CsPbCo2O6 (P312) was studied in r2SCAN+rVV10, where its net magnetic moment μ equals 0.00 μ_B/atom.
CsUO3Br (P21/m) was studied in r²SCAN, where its net magnetic moment μ equals 0.00 μ_B/atom.